Simulation summary

At the r2SCAN+rVV10 level, ruthenium (101̄0) surface, bare before adsorption, with 4.4 × 10¹⁴ S atoms/cm² adsorbed (0.92 nm² supercell) (remark: from a provisional projection; r2SCAN+rVV10's magnetism here may be an artefact) shows an average ICOHP of the S-Ru bonds for added S coordinated to 4 Ru of -2.64 eV and an average S–Ru ICOBI of added S atoms coordinated to 4 Ru of 0.42.